Calculated properties

formula, case, functional, remark, result
O vacancy in the near-interface region of SiO2 on strained Si0.75Ge0.25(001) (matched to Si), "2.0 Å into the amorphous SiO2 from interface 1, total charge 0, reaction: Si-Si + H2 → Si-H + H-Si", RPBE + transition-state theory with a kT/h prefactor, one path at one site in one model; may include a change elsewhere in the stack; the reactants have a lower arrangement; not checked against measurements, "log10(k_forward [s⁻¹]), ZPE included, at 125 °C -10.5; log10(k_forward [s⁻¹]), ZPE included, at 400 °C -0.7"
O-vacancy defect near the interface of an amorphous Al2O3 film on amorphous InGaZnO4, "2.5 Å into the amorphous InGaZnO4 from interface 2, total charge +2, reaction: H in the O vacancy + H on a nearby anion → the vacancy + H2", HISS + transition-state theory with a kT/h prefactor, one path at one site in one model; an end point may not be fully relaxed; the reactants have a lower arrangement; not checked against measurements, "log10(k_forward [s⁻¹]), ZPE included, at 125 °C 0.1; log10(k_forward [s⁻¹]), ZPE included, at 400 °C 5.6"
carbon dangling bond back-bonded to three silicon atoms near the interface of Al2O3 with the (0001) face of 4H-SiC, "1.0 Å into the 4H-SiC from interface 2, the C face, (000-1), of 4H-SiC against Al2O3, total charge +1, reaction: among the atoms of C-H + H on an anion, a step that breaks C-H, O-Al and O-H and forms C-H, O-H and Al-O", HISS + transition-state theory with a kT/h prefactor, one path at one site in one model; a more direct path may be much lower; not checked against measurements, "log10(k_forward [s⁻¹]), ZPE included, at 125 °C -9.9; log10(k_forward [s⁻¹]), ZPE included, at 400 °C -0.4; log10 of the ZPE-corrected reverse rate constant in s⁻¹ at 125 °C -3.3; log10 of the ZPE-corrected reverse rate constant in s⁻¹ at 400 °C 3.6"
carbon dangling bond with three silicon back bonds near the interface between SiO2 and the polar surfaces of 4H-SiC, "0.8 Å into the 4H-SiC from interface 2, the C face, (000-1), of 4H-SiC against SiO2, total charge 0, reaction: C• + HF → C-F + H", r²SCAN+rVV10 + transition-state theory with a kT/h prefactor, one path at one site in one model; not checked against measurements, "log10(k_forward [s⁻¹]), ZPE included, at 125 °C -18.0; log10(k_forward [s⁻¹]), ZPE included, at 400 °C -5.1; log10 of the ZPE-corrected reverse rate constant in s⁻¹ at 125 °C 3.4; log10 of the ZPE-corrected reverse rate constant in s⁻¹ at 400 °C 7.5"
N vacancy close to the Si3N4/GaN interface for the two polar orientations of GaN, "5.3 Å into the amorphous Si3N4 from interface 2, the N face, (000-1), of GaN against Si3N4, total charge +2, reaction: H in the N vacancy → the vacancy + H on a nearby anion", r²SCAN + transition-state theory with a kT/h prefactor, one path at one site in one model; a route with other bond changes is lower; not checked against measurements, "log10(k_forward [s⁻¹]), ZPE included, at 125 °C -16.1; log10(k_forward [s⁻¹]), ZPE included, at 400 °C -4.0; log10 of the ZPE-corrected reverse rate constant in s⁻¹ at 125 °C -8.8; log10 of the ZPE-corrected reverse rate constant in s⁻¹ at 400 °C 0.3"
a regular Hf-O bond near the interface of monoclinic HfO2(001) on amorphous SiO2, "0.3 Å into the monoclinic HfO2 from interface 1, total charge 0, reaction: Hf-O + H2 → Hf-H + H-O", r²SCAN + transition-state theory with a kT/h prefactor, one path at one site in one model; not checked against measurements, "log10(k_forward [s⁻¹]), ZPE included, at 125 °C -9.0; log10(k_forward [s⁻¹]), ZPE included, at 400 °C 0.2; log10 of the ZPE-corrected reverse rate constant in s⁻¹ at 125 °C 7.8; log10 of the ZPE-corrected reverse rate constant in s⁻¹ at 400 °C 10.1"
O vacancy near the amorphous-Al2O3/bixbyite-In2O3(001) interface, "4.8 Å into the bixbyite In2O3 from interface 2, total charge +1, reaction: H in the O vacancy → the vacancy + H on a nearby anion", HISS + transition-state theory with a kT/h prefactor, one path at one site in one model; not checked against measurements, "log10(k_forward [s⁻¹]), ZPE included, at 125 °C -7.6; log10(k_forward [s⁻¹]), ZPE included, at 400 °C 1.0; log10 of the ZPE-corrected reverse rate constant in s⁻¹ at 125 °C 2.0; log10 of the ZPE-corrected reverse rate constant in s⁻¹ at 400 °C 6.7"
regular homopolar Si-Si bond near the SiO2/Si(001) interface, "0.2 Å into the amorphous SiO2 from interface 2, total charge 0, reaction: Si-Si + H2O → Si-OH + H-Si", r²SCAN+rVV10 + transition-state theory with a kT/h prefactor, one path at one site in one model; the bonds that change differ from those named; an end point may not be fully relaxed; not checked against measurements, "log10(k_forward [s⁻¹]), ZPE included, at 125 °C -13.2; log10(k_forward [s⁻¹]), ZPE included, at 400 °C -2.3; log10 of the ZPE-corrected reverse rate constant in s⁻¹ at 125 °C -9.6; log10 of the ZPE-corrected reverse rate constant in s⁻¹ at 400 °C -0.2"
Si dangling bond back-bonded to three N atoms near the interface of Si3N4 on the polar faces of Al0.25Ga0.75N, "1.0 Å into the amorphous Si3N4 from interface 2, the N face, (000-1), of Al0.25Ga0.75N against Si3N4, total charge 0, reaction: among the atoms of Si• + HCl, a step that breaks N-Si and Si-H and forms N-H and Si-Cl", RPBE + transition-state theory with a kT/h prefactor, one path at one site in one model; a more direct path may be much lower; not checked against measurements, "log10(k_forward [s⁻¹]), ZPE included, at 125 °C -1.2; log10(k_forward [s⁻¹]), ZPE included, at 400 °C 4.8"
O-vacancy defect near the interface of an amorphous ZrO2 film on amorphous Al2O3, "0.6 Å into the amorphous ZrO2 from interface 1, total charge +1, reaction: H in the O vacancy → the vacancy + H on a nearby anion", HSE06 + transition-state theory with a kT/h prefactor, one path at one site in one model; not checked against measurements, "log10(k_forward [s⁻¹]), ZPE included, at 125 °C -19.3; log10(k_forward [s⁻¹]), ZPE included, at 400 °C -5.9; log10 of the ZPE-corrected reverse rate constant in s⁻¹ at 125 °C 7.4; log10 of the ZPE-corrected reverse rate constant in s⁻¹ at 400 °C 9.9"
Ge dangling bond bonded to two Si atoms and one Ge atom near the interface between SiO2 and fully relaxed Si0.5Ge0.5(001), "0.9 Å into the Si0.5Ge0.5 from interface 1, total charge 0, reaction: Ge• + H2O → Ge-OH + H", HSE06 + transition-state theory with a kT/h prefactor, "one path at one site in one model; the released atom ends up bonded, not free; not checked against measurements", "log10(k_forward [s⁻¹]), ZPE included, at 125 °C 2.5; log10(k_forward [s⁻¹]), ZPE included, at 400 °C 7.0"
dangling bond of Si3≡Si• type near the Si(001)/HfSiO4 interface, "0.5 Å into the Si from interface 2, the lower (001) face of Si against HfSiO4, total charge +1, reaction: Si-H + H on an anion → bare Si + H2", HSE06 + transition-state theory with a kT/h prefactor, one path at one site in one model; the H2 is bound to the site; the reactants have a lower arrangement; this method missed its lab check, "log10(k_forward [s⁻¹]), ZPE included, at 125 °C -0.5; log10(k_forward [s⁻¹]), ZPE included, at 400 °C 5.2"
O-vacancy defect near the interface of an amorphous HfO2 film on amorphous InGaZnO4, "0.7 Å into the amorphous HfO2 from interface 2, total charge +2, reaction: H in the O vacancy + H on a nearby anion → the vacancy + H2", r²SCAN + transition-state theory with a kT/h prefactor, one path at one site in one model; the reactants have a lower arrangement; not checked against measurements, "log10(k_forward [s⁻¹]), ZPE included, at 125 °C 9.6; log10(k_forward [s⁻¹]), ZPE included, at 400 °C 11.2"
dangling bond of Si3≡Si• type near the Si(001)/HfO2 interface, "0.6 Å into the Si from interface 1, the upper (001) face of Si against HfO2, total charge 0, reaction: Si-H → H in one of that atom's back bonds", HSE06 + transition-state theory with a kT/h prefactor, one path at one site in one model; this method missed its lab check, "log10(k_forward [s⁻¹]), ZPE included, at 125 °C -5.4; log10(k_forward [s⁻¹]), ZPE included, at 400 °C 2.3"
V_O defect in the vicinity of the interface between Al2O3 and the As-terminated (001) surface of In0.5Ga0.5As, "5.2 Å into the amorphous Al2O3 from interface 1, the upper As-terminated (001) face of In0.5Ga0.5As against Al2O3, total charge +1, reaction: H in the O vacancy → the vacancy + H on a nearby anion", HSE06 + transition-state theory with a kT/h prefactor, one path at one site in one model; not checked against measurements, "log10(k_forward [s⁻¹]), ZPE included, at 125 °C -26.2; log10(k_forward [s⁻¹]), ZPE included, at 400 °C -10.0"
O-vacancy defect near the interface of an amorphous HfO2 film on amorphous Al2O3, "0.9 Å into the amorphous HfO2 from interface 1, total charge +1, reaction: H in the O vacancy → the vacancy + H on a nearby anion", r²SCAN + transition-state theory with a kT/h prefactor, one path at one site in one model; an end point may not be fully relaxed; not checked against measurements, "log10(k_forward [s⁻¹]), ZPE included, at 125 °C -20.8; log10(k_forward [s⁻¹]), ZPE included, at 400 °C -6.8; log10 of the ZPE-corrected reverse rate constant in s⁻¹ at 125 °C 8.3; log10 of the ZPE-corrected reverse rate constant in s⁻¹ at 400 °C 10.4"
ordinary oxygen site in the vicinity of the interface of amorphous Al2O3 on amorphous InGa3Zn2O8, "5.1 Å into the amorphous Al2O3 from interface 2, total charge +1, reaction: O-H → H on another O, sought towards the channel's middle", HISS + transition-state theory with a kT/h prefactor, one path at one site in one model; not checked against measurements, "log10(k_forward [s⁻¹]), ZPE included, at 125 °C 7.7; log10(k_forward [s⁻¹]), ZPE included, at 400 °C 10.0; log10 of the ZPE-corrected reverse rate constant in s⁻¹ at 125 °C -10.2; log10 of the ZPE-corrected reverse rate constant in s⁻¹ at 400 °C -0.5"
a regular Si-N bond near the interface of Si2N2O on Si(001), "2.2 Å into the amorphous Si2N2O from interface 1, total charge 0, reaction: Si-N + H2 → Si-H + H-N", r²SCAN + transition-state theory with a kT/h prefactor, one path at one site in one model; not checked against measurements, "log10(k_forward [s⁻¹]), ZPE included, at 125 °C 1.4; log10(k_forward [s⁻¹]), ZPE included, at 400 °C 6.4; log10 of the ZPE-corrected reverse rate constant in s⁻¹ at 125 °C -7.0; log10 of the ZPE-corrected reverse rate constant in s⁻¹ at 400 °C 1.3"
"missing O atom near the interface of amorphous SiO2 with amorphous InGaZnO4, atomistic model 2", "6.6 Å into the amorphous InGaZnO4 from interface 1, total charge 0, reaction: the O vacancy + H2 → 2 H on its cations", HSE06 + transition-state theory with a kT/h prefactor, one path at one site in one model; not checked against measurements, "log10(k_forward [s⁻¹]), ZPE included, at 125 °C -2.1; log10(k_forward [s⁻¹]), ZPE included, at 400 °C 4.3; log10 of the ZPE-corrected reverse rate constant in s⁻¹ at 125 °C -11.1; log10 of the ZPE-corrected reverse rate constant in s⁻¹ at 400 °C -1.1"
regular network Hf-O bond near the interface of a-InGa3Zn2O8 with an a-HfO2 overlayer, "3.0 Å into the amorphous HfO2 from interface 1, total charge 0, reaction: among the atoms of Hf-O + HF, a step that breaks O-Hf, O-H, O-Hf, O-Hf, Hf-O, Hf-O and Hf-F and forms Zn-O, O-Hf, O-Hf, O-Hf, O-Hf, O-Hf, O-H, Hf-F, Hf-O, Hf-F and Hf-O", HISS + transition-state theory with a kT/h prefactor, "one path at one site in one model; a more direct path may be much lower; may include a change elsewhere in the stack; more than one step, with one saddle converged; not checked against measurements", "log10(k_forward [s⁻¹]), ZPE included, at 125 °C 1.5; log10(k_forward [s⁻¹]), ZPE included, at 400 °C 6.4; log10 of the ZPE-corrected reverse rate constant in s⁻¹ at 125 °C 1.9; log10 of the ZPE-corrected reverse rate constant in s⁻¹ at 400 °C 6.6"
dangling bond of Ge3≡Ge• type near the Ge(001)/GeO2 interface, "1.5 Å into the Ge from interface 2, total charge 0, reaction: Ge• + H2 → Ge-H + H", r²SCAN+rVV10 + transition-state theory with a kT/h prefactor, "one path at one site in one model; the released atom ends up bonded, not free; the reactants have a lower arrangement; not checked against measurements", "log10(k_forward [s⁻¹]), ZPE included, at 125 °C 4.5; log10(k_forward [s⁻¹]), ZPE included, at 400 °C 8.2"
O-vacancy defect near the interface of an amorphous HfO2 film on amorphous InGaZn4O7, "1.0 Å into the amorphous HfO2 from interface 1, total charge +1, reaction: H in the O vacancy → the vacancy + H on a nearby anion", r²SCAN + transition-state theory with a kT/h prefactor, one path at one site in one model; not checked against measurements, "log10(k_forward [s⁻¹]), ZPE included, at 125 °C -2.3; log10(k_forward [s⁻¹]), ZPE included, at 400 °C 4.2"
O vacancy near the HfO2/SiO2/Si0.75Ge0.25(001) interface (Si0.75Ge0.25 strained to Si), "0.3 Å into the Si0.75Ge0.25 from interface 1, the upper (001) face of Si0.75Ge0.25 against SiO2, total charge 0, reaction: Si-Si + H2O → Si-OH + H-Si", r²SCAN + transition-state theory with a kT/h prefactor, one path at one site in one model; not checked against measurements, "log10(k_forward [s⁻¹]), ZPE included, at 125 °C -25.4; log10(k_forward [s⁻¹]), ZPE included, at 400 °C -9.5; log10 of the ZPE-corrected reverse rate constant in s⁻¹ at 125 °C -7.4; log10 of the ZPE-corrected reverse rate constant in s⁻¹ at 400 °C 1.1"
O-vacancy defect near the interface of an amorphous Al2O3 film on amorphous SiO2, "0.6 Å into the amorphous Al2O3 from interface 1, total charge 0, reaction: the O vacancy + H2 → 2 H on its cations", r²SCAN + transition-state theory with a kT/h prefactor, one path at one site in one model; not checked against measurements, "log10(k_forward [s⁻¹]), ZPE included, at 125 °C 5.0; log10(k_forward [s⁻¹]), ZPE included, at 400 °C 8.5; log10 of the ZPE-corrected reverse rate constant in s⁻¹ at 125 °C -8.9; log10 of the ZPE-corrected reverse rate constant in s⁻¹ at 400 °C 0.3"
regular network Zn-O bond near the interface of a-In3GaZn2O8 with an a-HfO2 overlayer, "0.4 Å into the amorphous HfO2 from interface 2, total charge 0, reaction: Zn-O + H2 → Zn-H + H-O", r²SCAN+rVV10 + transition-state theory with a kT/h prefactor, one path at one site in one model; the bonds that change differ from those named; not checked against measurements, "log10(k_forward [s⁻¹]), ZPE included, at 125 °C 3.0; log10(k_forward [s⁻¹]), ZPE included, at 400 °C 7.3; log10 of the ZPE-corrected reverse rate constant in s⁻¹ at 125 °C 4.6; log10 of the ZPE-corrected reverse rate constant in s⁻¹ at 400 °C 8.3"
an N dangling bond (backed by two Si) near the interface of Si3N4 on Si(001), "0.5 Å into the amorphous Si3N4 from interface 2, total charge 0, reaction: N• + H2 → N-H + H", RPBE + transition-state theory with a kT/h prefactor, "one path at one site in one model; the released atom ends up bonded, not free; a carrier stays in the bands, so the reacting atoms have another charge; not checked against measurements", "log10(k_forward [s⁻¹]), ZPE included, at 125 °C 10.2; log10(k_forward [s⁻¹]), ZPE included, at 400 °C 11.6; log10 of the ZPE-corrected reverse rate constant in s⁻¹ at 125 °C -3.6; log10 of the ZPE-corrected reverse rate constant in s⁻¹ at 400 °C 3.4"